O vacancy with 2 H atoms added near the interface between Al2O3 and GaN(0001), GaN(0001)/a-Al2O3, Ga face, interface 1, distance 1.1 Å into a-Al2O3 / r2SCAN meta-GGA (remark: one site in one model; one charge is only metastable; the same calculation in HSE06 missed its lab check) / +2/+1 trap level above the GaN valence band edge: 2.63 eV
third transition state in the aqueous cleavage of the Si-O bond of Si(OH)3-OGa(OH)2(H2O) (a cluster model of a silicate of Ga) by HF with H3O⁺, 3 further explicit waters, etchant at 1 mol/L, its parts already together, associative path; at this point: H transfer / ωB97M-V/SMD//B3LYP-D4 / Wiberg bond index (WBI) for the Si-O bond to the departing group: 0.64 / intrinsic atomic orbital (IAO) charge on the Si center: 1.93 e / partial charge on the leaving oxygen from intrinsic atomic orbital analysis: -0.90 e
polar orthorhombic ZrO2 (space group 29) with a cation-site Ti fraction of 12.5%, (111) film, in-plane biaxial strain 0%, a single quasi-random Zr28Ti4O64 configuration, best (lowest) unconstrained path found for reversing P in 32 f.u. / DFT-LDA (remark: not checked against measurements) / ferroelectric switching energy barrier: 26.4 meV per formula unit
F on O's site in amorphous Ga-Zn oxide (Ga:Zn = 2:1), at an O site originally bonded to Ga at 1.83 Å, Ga at 1.84 Å, Zn at 2.02 Å / HSE06 (relaxed in HSE06) (remark: a learned potential made the glass; not checked against measurements; one site in one model) / reaction energy for filling the oxygen vacancy with ½F2 (charge state 0 → +1, Fermi level at the CBM, negative if favorable): -3.88 eV
amorphous indium gallium zinc oxide with an atomic ratio of In:Ga:Zn = 1:4:1, O atom (bonded to 1 In, 1 Ga and 1 Zn at 1.86 to 2.06 Å), undefected host, quenched structure no. 7 / r2SCAN with semicore states (remark: such values missed their lab check; a learned potential made the glass; the sign means little, as η is near 1) / ¹⁷O QCC (C_Q): 3.91 MHz
reaction MoCp2Cl2* + O* → Mo(cyclo[CCHCHCHCH])CpCl2* + OH* on Mo(110) precovered with 9.1 O per nm², 1.75 nm² surface supercell / RPBE//rev-vdW-DF2 (remark: the barrier may be far too high, as the path may not begin at the reactant's lowest pose; the clean surface's value is doubtful; the clean surface was searched harder than the layer; it binds differently on the clean surface; the clean surface's cell may differ in width) / ΔE_a,app (covered − clean), with gas-phase reference states: 2.39 eV
the second transition state in the aqueous cleavage of the Si-O bond of SiF3-OSi(OH)3 (a cluster model of SiO2) by OH⁻, 2 further explicit waters, etchant at 1 mol/L, associative path; at this point: Si-O forms / B3LYP-D4/C-PCM / Si(central)–O(leaving) bond length: 1.682 Å / absolute value of the imaginary frequency: 44 cm⁻¹ / length of the forming Si–O bond: 2.420 Å / bond angle between the attacking and departing groups: 177 deg
CuAu-type In0.5Ga0.5As, S-vacancy pair (S_As–V_In), alternating In and Ga (001) layers (actual alloy largely disordered), q = -2, point group Cs / PBEsol at r2SCAN's lattice / mean bond length d_S–Ga from the defect S to its 2 nearest Ga atoms (64-atom host supercell, 1×1×1 k-mesh): 2.406 Å
Ir(111), with a quarter layer of O in fcc hollows (2×2), surface O atom (bonded to Ir, and to Mo of the adsorbate; 0.9 Å above the adsorbate-free surface's top heavy atom) beside reacted MoCl5 (split into Cl4Mo (on Ir and O) and Cl (on Ir)), coverage 0.98 per nm² / RPBE ΔSCF on r2SCAN+rVV10 geometries (remark: its lab check passed, but had no case like this; other products may be lower) / O 1s core-level binding energy relative to E_F (calibrated against one experimental peak): 530.29 eV
amorphous In-Ga oxide (In:Ga = 1:5), O atom (bonded to 3 Ga at 1.85 to 1.91 Å) (the lower in coupling of 2 such), defect-free, quenched sample 5 / LAK on r2SCAN geometries (remark: such values missed their lab check; a learned potential made the glass) / ¹⁷O QCC (C_Q): 5.45 MHz
complexation reaction [Zn(NO3)2(H2O)4] + NO3⁻ → [Zn(NO3)3(H2O)3]⁻ + H2O in water, ligand, in any protonation state: nitrate / LC-ωPBE-D3(BJ)/SMD//B3LYP-D4 with no outer waters (remark: the same calculation in ωB97M-V/SMD missed its lab check; the method's mean absolute error on like measurements is 10.4 log units) / common logarithm of the equilibrium binding constant at 25 °C: -0.8
zincite (ZnO), As substitutional on O, total spin moment of 1 μB in the 0 charge state and 0 μB in the -1 charge state / DD-r2SCAN (remark: such values missed their lab check) / vertical PL energy, conduction band electron captured by the defect at q = 0: 0.26 eV / vertical optical transition energy for electron ionization at q = -1: 1.58 eV / photon energy of vertical emission on hole capture at charge -1, if radiative: 1.77 eV / E_opt (vertical), hole photoionization to the valence band from charge 0: 3.09 eV